Formula  Space group  Case  Method  Result
triclinic Sr2B2S5  P1  K(Sr) center (8-fold site), site fraction 1/8  hybrid DFT (HSE06)  substitution energy 3.64 eV
Ti3Zn2Ga  Cmmm  -  HSE12s+SOC  calculated band gap 0.00 eV